{"formula": "amorphous HfO₂ surface with an OH density of 6.7 nm⁻²", "case": "reaction HfCl4 → HfCl3* + Cl* at a full inhibitor layer of imidazole (bound by imidazole + OH* → C3H3N2* + H2O; 3.3 per nm²), 1.19 nm² cell", "xc": "r2SCAN+rVV10", "remark": "not checked against measurements; from a constrained structure, not a true saddle; one patch of a glass that a learned potential made", "apparent activation energy relative to the separated reactants [eV]": -1.47, "energy barrier with respect to the adsorbed state [eV]": 0.66, "change in transition-state energy on inhibition, inhibited minus uninhibited, most favourable site on each surface [eV]": 0.80}
{"formula": "amorphous SiO₂ surface with an OH density of 4.1 nm⁻²", "case": "reaction O-H* + RuCpEt(CO)2 → O-Ru(C5H5)(CO)2* + C2H6 (RuCpEt(CO)2 = dicarbonyl(cyclopentadienyl)(ethyl)ruthenium) at a full inhibitor layer of acetic acid (bound by AcOH + OH* → C2H3O2* + H2O; 3.4 per nm²), 1.45 nm² cell", "xc": "optB88-vdW//r2SCAN+rVV10", "remark": "not checked against measurements; a higher saddle may lie on the way; a spectator ligand has slipped on or left its metal; an unconfirmed saddle; one patch of a glass that a learned potential made; the slab has a lower form", "apparent activation energy relative to the separated reactants [eV]": 2.27, "energy barrier with respect to the adsorbed state [eV]": 3.22, "change in transition-state energy on inhibition, inhibited minus uninhibited, most favourable site on each surface [eV]": 2.43}
{"formula": "amorphous Si₃N₄ with 4.3 NH₂ and 4.3 NH per 100 Å² of surface", "case": "reaction N-H* + Mn(EtCp)2 → N-Mn(EtCp)* + EtCpH (Mn(EtCp)2 = bis(ethylcyclopentadienyl)manganese), 1.16 nm² cell", "xc": "optB88-vdW//r2SCAN+rVV10", "remark": "r2SCAN+rVV10 missed its lab check on barriers; its edge-sharing tetrahedra may be unusually reactive; one patch of a glass that a learned potential made; the gas's spin state is unsure; the slab has a lower form", "apparent activation energy relative to the separated reactants [eV]": -0.66}
{"formula": "bare (110) face of tungsten", "case": "reaction SiH2(NEt2)2 → SiH2(NEt2)* + NEt2* (SiH2(NEt2)2 = bis(diethylamino)silane) at a full inhibitor layer of butanethiol (bound by BuSH → C4H9S* + ½ H2; 6.1 per nm²), less one molecule per cell,, 1.48 nm² cell", "xc": "r2SCAN+rVV10", "remark": "not checked against measurements; the inhibitors move aside, over an unknown barrier; the reference layer relaxed to a lower form; the top may be a constrained point on the way into the layer", "apparent activation energy relative to the separated reactants [eV]": 2.71, "change in transition-state energy on inhibition, inhibited minus uninhibited, most favourable site on each surface [eV]": 6.37}
{"formula": "bare (111) face of copper", "case": "reaction HfCl4 → HfCl3* + Cl* at a full inhibitor layer of 1-hexene (bound by BuCHCH2 → C6H11* + ½ H2; 2.7 per nm²), less one molecule per cell,, 1.48 nm² cell", "xc": "r2SCAN+rVV10", "remark": "not checked against measurements; the inhibitors move aside, over an unknown barrier", "apparent activation energy relative to the separated reactants [eV]": -1.43, "energy barrier with respect to the adsorbed state [eV]": 0.16, "change in transition-state energy on inhibition, inhibited minus uninhibited, most favourable site on each surface [eV]": -0.32, "reaction energy from the separated reactants to the adsorbed products [eV]": -1.45}
{"formula": "amorphous Al₂O₃ surface with an OH density of 7.2 nm⁻²", "case": "reaction O-[C5H10F3Si]* + MoCl5 → O-MoCl4* + [C5H10F3Si]Cl at a full inhibitor layer of (dimethylamino)dimethyl(3,3,3-trifluoropropyl)silane (bound by SiMe2(C2H4CF3)(NMe2) + H* → SiC5H10F3* + C2H7N; 1.8 per nm²), 1.11 nm² cell", "xc": "optB88-vdW//r2SCAN+rVV10", "remark": "not checked against measurements; a higher saddle may lie on the way; an unconfirmed saddle; one patch of a glass that a learned potential made; other bonds change too; the slab has a lower form", "apparent activation energy relative to the separated reactants [eV]": 0.20, "energy barrier with respect to the adsorbed state [eV]": 1.06}
{"formula": "TiN(100) (clean surface)", "case": "reaction Mo(CO)6 → Mo(CO)5* + CO* at a full inhibitor layer of pivalic acid (bound by tBuCOOH → C5H9O2* + ½ H2; 3.9 per nm²), less one molecule per cell,, 1.78 nm² cell", "xc": "rev-vdW-DF2//r2SCAN+rVV10", "remark": "not checked against measurements", "apparent activation energy relative to the separated reactants [eV]": 2.75, "change in transition-state energy on inhibition, inhibited minus uninhibited, most favourable site on each surface [eV]": 3.32}
{"formula": "bare Ru(0001)", "case": "reaction Hf(NMe2)4 → C8H23HfN4* + H* (by C-H scission; Hf(NMe2)4 = tetrakis(dimethylamido)hafnium) at a full inhibitor layer of 1,3-diisopropylimidazol-2-ylidene (bound by IiPr → C9H15N2* + ½ H2; 1.9 per nm²), less one molecule per cell,, 1.57 nm² cell", "xc": "rev-vdW-DF2//r2SCAN+rVV10", "remark": "not checked against measurements; the top may be a constrained point on the way into the layer", "apparent activation energy relative to the separated reactants [eV]": -0.55, "change in transition-state energy on inhibition, inhibited minus uninhibited, most favourable site on each surface [eV]": 2.28}
{"formula": "bare cubic-phase TaN(100) with a distortion", "case": "reaction Ru(dmbd)(CO)3 → Ru(dmbd)(CO)2* + CO* (Ru(dmbd)(CO)3 = tricarbonyl(2,3-dimethylbutadiene)ruthenium), 1.54 nm² cell", "xc": "RPBE//r2SCAN+rVV10", "remark": "r2SCAN+rVV10 missed its lab check on barriers; a lower path may exist; a structure isn't fully relaxed; an unconfirmed saddle; its electronic state is in doubt; the ideal slab's distortion is peculiar to this cell", "apparent activation energy relative to the separated reactants [eV]": 0.07}
{"formula": "bare (110) face of molybdenum", "case": "reaction MoO2Cl2 → MoOCl2* + O* at a full inhibitor layer of butanethiol (bound by BuSH → C4H9S* + ½ H2; 5.9 per nm²), less one molecule per cell,, 1.54 nm² cell", "xc": "rev-vdW-DF2//r2SCAN+rVV10", "remark": "not checked against measurements; from a constrained structure, not a true saddle; its electronic state is in doubt; the top may be a constrained point on the way into the layer", "apparent activation energy relative to the separated reactants [eV]": -0.59, "change in transition-state energy on inhibition, inhibited minus uninhibited, most favourable site on each surface [eV]": 4.05}